DFT results

pyridine adsorbed on bare β-Mo2N(001) (molecular adsorbate, areal density 0.69 nm⁻²) was studied in rev-vdW-DF2 (remark: the same calculation in r2SCAN+rVV10 missed its lab check; the surface is metastable, as it has a lower form), where its adsorption energy (negative if bound) equals -2.72 eV.
Within HSE06-D3//r2SCAN+rVV10, WCl5 adsorbed on the amorphous Al2O3 surface carrying 7.2 OH per square nanometre (molecular adsorbate, areal density 0.90 nm⁻²) (remark: not checked against measurements; one small patch, and a learned potential made the glass; the surface is metastable, as it has a lower form) is found to have an adsorption energy (negative if bound) of -2.26 eV.
Within rev-vdW-DF2//r2SCAN+rVV10, Zr(NMe2)4 adsorbed on Si(100)-(2×1), with one OH and one H on each dimer, and every OH on the same side of the row (coverage 0.85 per nm², intact) (remark: not checked against measurements; at best metastable, as a reacted form is lower in r2SCAN+rVV10) is found to have an adsorption energy (negative if bound) of -1.18 eV.
Within rev-vdW-DF2, surface-bound CH3I on aluminum-terminated RuAl(100) (remark: this method missed its lab check) is found to have an adsorption energy (negative if bound) of -0.49 eV and a formation energy (against CH4(g), HI(g) and H2(g)) of 0.17 eV.
dicobalt hexacarbonyl tert-butylacetylene adsorbed on amorphous SiO2 with 4.1 Si-CH3 per nm² (molecular adsorbate, areal density 0.69 nm⁻²) was studied in HSE06-D3//r2SCAN+rVV10 (remark: not checked against measurements; one small patch, and a learned potential made the glass), where its adsorption energy (negative if bound) equals -0.81 eV.
Within rev-vdW-DF2, imidazole adsorbed on bare TiN(100) (coverage 0.86 per nm², intact) (remark: the same calculation in r2SCAN+rVV10 missed its lab check) is found to have an adsorption energy (negative if bound) of -1.03 eV.
Within rev-vdW-DF2//r2SCAN+rVV10, Hf(OiPr)4 adsorbed on 4H-SiC(0001), with one OH on each top Si atom (molecular adsorbate, areal density 0.56 nm⁻²) (remark: not checked against measurements; an idealized termination; counts from the monomer, though the vapour can be largely dimers) is found to have an adsorption energy (negative if bound) of -0.96 eV.
Within r2SCAN+rVV10, adsorbed OH on bare Pd(111) (molecular adsorbate, areal density 0.95 nm⁻²) (remark: this method missed its lab check) is found to have an adsorption energy (negative if bound) of -2.64 eV.
Within rev-vdW-DF2, CH3CN on Mo(110) (remark: this method missed its lab check) is found to have an adsorption energy (negative if bound) of -3.22 eV and a formation energy (against CH4(g), NH3(g) and H2(g)) of 0.19 eV.
Within rev-vdW-DF2//r2SCAN+rVV10, atomic N adsorbed on amorphous HfO2 with 6.7 F per nm² (0.84/nm² coverage) (remark: not checked against measurements; one small patch, and a learned potential made the glass; the surface is metastable, as it has a lower form; a bond of the surface opens) is found to have an adsorption energy (negative if bound) of -1.94 eV and an adsorption energy (against half a free N2 molecule) of 3.22 eV.
atomic S adsorbed on hydroxylated anatase TiO2(001), with 4.7 terminal OH per nm² (0.78/nm² coverage) was studied in HSE06-D3//r2SCAN+rVV10 (remark: not checked against measurements; the real surface's reconstruction is left out), where its adsorption energy (negative if bound) equals -1.60 eV.
SiH2Cl2 on the 2×1 reconstructed Ge(100) surface terminated by one H per dimer atom (molecular adsorbate, areal density 0.78 nm⁻²) was studied in rev-vdW-DF2//r2SCAN+rVV10 (remark: not checked against measurements), where its adsorption energy (negative if bound) equals -0.26 eV.
atomic F adsorbed on Ir(111) precovered with 3.9 C per nm² (1.03 nm² cell) was studied in RPBE//rev-vdW-DF2 (remark: the same calculation in rev-vdW-DF2 missed its lab check on clean surfaces; the search may have missed a lower arrangement of the layer), where its adsorption energy (negative if bound) equals -3.09 eV and its change in adsorption energy from the clean surface (positive if weaker) equals 0.09 eV.
Within r2SCAN+rVV10, SiH3Me adsorbed on bare Cu(111) (molecular adsorbate, areal density 1.14 nm⁻²) (remark: this method missed its lab check) is found to have an adsorption energy (negative if bound) of -0.68 eV.
Within HSE06-D3//r2SCAN+rVV10, CO2 on unpassivated AlN(10-10) (molecular adsorbate, areal density 1.08 nm⁻²) (remark: not checked against measurements) is found to have an adsorption energy (negative if bound) of -2.78 eV.
Within RPA+rSE@PBEsol//r2SCAN+rVV10, H2O adsorption on Si0.5Ge0.5(100), each dimer OH-terminated at Si and H-terminated at Ge, in an alternating (zigzag) arrangement along the row (molecular adsorbate, areal density 0.82 nm⁻²) (remark: not checked against measurements; one random arrangement of the alloy) is found to have an adsorption energy (negative if bound) of -0.67 eV.
Within HSE06-D3//r2SCAN+rVV10, Si2H6 adsorbed at the bare (010) face of β-Ga2O3 (molecular adsorbate, areal density 0.73 nm⁻²) (remark: not checked against measurements; the surface is metastable, as it has a lower form; at best metastable, as a reacted form is lower in r2SCAN+rVV10) is found to have an adsorption energy (negative if bound) of -1.14 eV.
Within RPBE-D3//r2SCAN+rVV10, NH3 adsorbed on fluorinated MgO(111), with 13.1 bridging F per nm² (coverage 1.09 per nm², intact) (remark: not checked against measurements) is found to have an adsorption energy (negative if bound) of -0.12 eV.
Within r2SCAN+rVV10, atomic H adsorbed on GaAs(100)-(2×2), ending in As dimers with one H each (0.78/nm² coverage) (remark: not checked against measurements; at best metastable, as a reacted form is lower in r2SCAN+rVV10; a bond of the surface opens) is found to have an adsorption energy (negative if bound) of -1.59 eV and an adsorption energy (against half a free H2 molecule) of 0.74 eV.
adsorbed H2O on hydroxylated bixbyite-type Y2O3(111), 3.1 bridging OH/nm² (molecular adsorbate, areal density 0.52 nm⁻²) was studied in ωB97M-V//r2SCAN+rVV10 (remark: not checked against measurements; at best metastable, as a reacted form is lower in r2SCAN+rVV10; a bond of the surface opens), where its adsorption energy (negative if bound) equals -1.00 eV.
SiF(CH3)3 on Pt(111) was studied in RPBE//rev-vdW-DF2 (remark: the same calculation in rev-vdW-DF2 missed its lab check), where its adsorption energy (negative if bound) equals 0.31 eV and its formation energy (against CH4(g), SiH4(g), HF(g) and H2(g)) equals 0.05 eV.
SiH2Cl2 on 1L h-BN, free-standing (molecular adsorbate, areal density 0.74 nm⁻²) was studied in HSE06-D3//r2SCAN+rVV10 (remark: not checked against measurements), where its adsorption energy (negative if bound) equals -0.38 eV.
Within ωB97M-V//r2SCAN+rVV10, HexSH adsorbed on hydroxylated monoclinic ZrO2(-111), with 4.5 bridging OH per nm² (molecular adsorbate, areal density 0.75 nm⁻²) (remark: not checked against measurements; at best metastable, as a reacted form is lower in r2SCAN+rVV10) is found to have an adsorption energy (negative if bound) of -1.31 eV.
surface-bound HF on silicon-terminated Mo5Si3(110) was studied in optB88-vdW//rev-vdW-DF2 (remark: the same calculation in rev-vdW-DF2 missed its lab check), where its adsorption energy (negative if bound) equals -0.23 eV.
Within r2SCAN+rVV10//rev-vdW-DF2, Hdmpd adsorbed on Ru(0001) (Hdmpd: 2,4-dimethyl-1,3-pentadiene) (remark: the same calculation in rev-vdW-DF2 missed its lab check) is found to have an adsorption energy (negative if bound) of -3.00 eV and a formation energy (against CH4(g) and H2(g)) of 4.21 eV.
CF3COOH on θ-TaN(0001), clean Ta-terminated slab (molecular adsorbate, areal density 1.12 nm⁻²) was studied in r2SCAN+rVV10 (remark: this method missed its lab check; the surface is metastable, as it has a lower form; at best metastable, as a reacted form is lower in r2SCAN+rVV10), where its adsorption energy (negative if bound) equals -3.12 eV.
Mo(C6H6)2 on unpassivated Cu2O(111) (molecular adsorbate, areal density 0.81 nm⁻²) was studied in ωB97M-V//r2SCAN+rVV10 (remark: not checked against measurements; at best metastable, as a reacted form is lower in r2SCAN+rVV10), where its adsorption energy (negative if bound) equals -1.31 eV.
iPrOH adsorbed on bare Ti(0001) (molecular adsorbate, areal density 0.84 nm⁻²) was studied in rev-vdW-DF2 (remark: the same calculation in r2SCAN+rVV10 missed its lab check; the program warned about an electronic state; at best metastable, as a reacted form is lower in r2SCAN+rVV10), where its adsorption energy (negative if bound) equals -1.23 eV.
adsorption structure of HBr on bare, non-hydroxylated α-MoO3(010) (molecular adsorbate, areal density 0.77 nm⁻²) was studied in HSE06-D3//r2SCAN+rVV10 (remark: not checked against measurements), where its adsorption energy (negative if bound) equals -0.21 eV.
Within rev-vdW-DF2//r2SCAN+rVV10, N2O adsorbate on β-phase Si3N4(0001) with 6.0 F and 6.0 NH per nm² (molecular adsorbate, areal density 0.67 nm⁻²) (remark: not checked against measurements) is found to have an adsorption energy (negative if bound) of -0.20 eV.
NH3 on clean amorphous InGaZnO4 (molecular adsorbate, areal density 0.86 nm⁻²) was studied in HSE06-D3//r2SCAN+rVV10 (remark: not checked against measurements; one small patch, and a learned potential made the glass), where its adsorption energy (negative if bound) equals -1.60 eV.
Within HSE06-D3//r2SCAN+rVV10, HCl on unpassivated GaP(110) (molecular adsorbate, areal density 0.80 nm⁻²) (remark: the same calculation in r2SCAN+rVV10 missed its lab check; at best metastable, as a reacted form is lower in r2SCAN+rVV10) is found to have an adsorption energy (negative if bound) of -0.39 eV.